DFT results

## Ga$_5$AlZn$_2$Ti$_4$ (Cm, no. 8)
r2SCAN results
mean Al–neighbor distance (12 nearest neighbors): 2.784 Å
mean Ga–neighbor distance (12 nearest neighbors): 2.785 Å